Task: estimate the GGA-PBEsol result for the neutral point defect V_S (next to 5 Pb and 1 Sn) in Pb₆CdSnS₈ (P2/m, #10) (32-atom cell, chemical potentials of the pure elements).
Answer: defect formation enthalpy ΔHf 2.11 eV

Task: estimate the LDA result for the neutral point defect Al_Sb in GaAl₃As₃Sb (P3m1, #156) (32-atom cell, chemical potentials of the pure elements) (remark: doubtful: it includes the strain energy of another functional's geometry).
Answer: defect formation enthalpy ΔHf 1.73 eV